First-principles data

r2SCAN predicts that orthorhombic Pt6Cu5Sn in Cmmm has a states at the Fermi level of 0.42 per eV per atom.

r2SCAN predicts that orthorhombic Mg2Pd8Se in Immm has a states at the Fermi level of 0.33 per eV per atom.

r2SCAN predicts that tetragonal MgHfRh2 in P4/mmm has a states at the Fermi level of 0.12 per eV per atom.

r2SCAN gives cubic Rh2Cm2O7 in Fd-3m a states at the Fermi level of 0.28 per eV per atom.

r2SCAN gives YZr6Sn4 in R-3m a states at the Fermi level of 0.83 per eV per atom.

r2SCAN predicts that hexagonal Y3Rh2AuZn3 in P-62m has a states at the Fermi level of 0.45 per eV per atom.

r2SCAN+rVV10 gives IrOCl3 in P42/mnm a states at the Fermi level of 0.49 per eV per atom.

r2SCAN gives rhombohedral Hf3Zr5N8 in R-3m a states at the Fermi level of 0.30 per eV per atom.